Computed values

vacancy-compensated Ba-doped Pca2₁ Hf₀.₅Zr₀.₅O₂, Ba on 3.12% of cation sites and vacancies on 1.56% of O sites, (111) epitaxial film, biaxial strain of +1%, alloy modelled by one Zr₁₆Hf₁₅BaO₆₃ SQS, spatially uniform switching by oxygen transit through the metal planes, via Pbcm
functional: r²SCAN+rVV10
volume per cation site at the transition state: 33.63 Å3
calculated energy band gap (at the transition state): 4.1 eV

polar Pca2₁ orthorhombic Hf₀.₅Zr₀.₅O₂, (101) film, in-plane biaxial strain +2%, a single quasi-random Hf₁₆Zr₁₆O₆₄ configuration, best (lowest) unconstrained path found for reversing P in 32 f.u.
functional: r²SCAN+rVV10
volume per cation site at the transition state: 33.95 Å3
calculated energy band gap (at the transition state): 4.7 eV

layered hexagonal (held flat) Al0.67Sc0.33N with Zn on 2.08% of the cation sites and Si on 2.08% of the cation sites, stress-free, one quasi-random Al30Sc16SiZnN48 cell
functional: r²SCAN+rVV10
volume per cation site: 21.80 Å3
ratio of lattice constants c/a: 1.249

polar orthorhombic (Pca21) HfO2 with La on 6.25% of the cation sites and P on 6.25% of the cation sites, stress-free, one quasi-random Hf28La2P2O64 cell, uniform polarization reversal through the tetragonal structure
functional: r²SCAN+rVV10
remark: the polar phase is strongly distorted; the tetragonal structure is no minimum here, so the path may pass by others
volume per cation site at the transition state: 34.30 Å3
calculated energy band gap (at the transition state): 4.6 eV